Simulation summary

According to PBEsol on HSE06 geometries, O-site F neighboring O-site F in m-ZrO₂ (charge +1, spin 1/2, on the O site with 3 Zr at a mean 2.09 Å and the O site with 3 Zr at a mean 2.09 Å, about C1 symmetry, nucleus: Zr with 7 O at 2.05 to 2.25 Å, 3.34 Å from the atom with the most spin) (remark: not checked against measurements) has a ⁹¹Zr quadrupole coupling constant CQ of -29.4 MHz.
According to DD-PBE0 on HSE06 geometries, Si-site Ge neighboring Si-site Zr in α-quartz SiO₂ in P3₂21 (charge -1, spin 1/2, about C1 symmetry, nucleus: Zr with 5 O at 1.92 to 2.57 Å, part of the defect, 3.15 Å from the atom with the most spin) (remark: a lower, rearranged state exists) has a ⁹¹Zr quadrupole coupling constant CQ of 71.3 MHz and a net unpaired spin inside the atomic Voronoi polyhedron of 0.001 electrons.
At the HSE06 hybrid DFT level, Hf-site Y in ordered Hf₀.₅Zr₀.₅O₂ in Pc (polar orthorhombic phase, Hf and Zr in alternate (001) planes, charge 0, spin 1/2, about C1 symmetry, nucleus: Zr with 7 O at 2.05 to 2.23 Å, 3.16 Å from the atom with the most spin) (remark: a lower, rearranged state exists; the defect's images may have set the spin's place) shows a ⁹¹Zr quadrupole coupling constant CQ of 17.4 MHz, an electric field gradient asymmetry parameter of 0.54, a net unpaired spin inside the atomic Voronoi polyhedron of -0.006 electrons, a s-projected spin magnetization within the atom's PAW sphere of -0.001 electrons and a d-projected spin magnetization within the atom's PAW sphere of -0.005 electrons.
According to r²SCAN on HSE06 geometries, Al-site Si neighboring Al-site Zr in w-AlN (charge +1, spin 1/2, about C1 symmetry, nucleus: Zr with 5 N at 2.03 to 2.73 Å, part of the defect and with the most spin) (remark: not checked against measurements) has a ⁹¹Zr quadrupole coupling constant CQ of -20.4 MHz.
At the r²SCAN on HSE06 geometries level, Zr on In's site next to a vacancy of In in bixbyite In2O3 in Ia-3 (charge -1, spin 1/2, on the In site with 6 O at a mean 2.18 Å and the In site with 6 O at a mean 2.19 Å, about C1 symmetry, nucleus: Zr with 6 O at 1.97 to 2.26 Å, part of the defect, 5.37 Å from the atom with the most spin) (remark: this charge is never the stable one; the sign means little, as η is near 1) shows a ⁹¹Zr quadrupole coupling constant CQ of 37.1 MHz.
According to r²SCAN on HSE06 geometries, Zr on Hf's site next to interstitial Cu in monoclinic HfO2 in P21/c (charge +2, spin 1/2, about C1 symmetry, nucleus: Zr with 7 O at 2.04 to 2.26 Å, part of the defect, 3.8 Å from the atom with the most spin) (remark: not checked against measurements) has a ⁹¹Zr quadrupole coupling constant CQ of -24.1 MHz.
At the DD-PBE0 on HSE06 geometries level, Zr on La's site next to interstitial O in hexagonal La2O3 in P-3m1 (charge +2, spin 1/2, about C1 symmetry, nucleus: Zr with 6 O at 2.05 to 2.33 Å, part of the defect, 2.33 Å from the atom with the most spin) shows a ⁹¹Zr quadrupole coupling constant CQ of -55.6 MHz and a net unpaired spin inside the atomic Voronoi polyhedron of -0.010 electrons.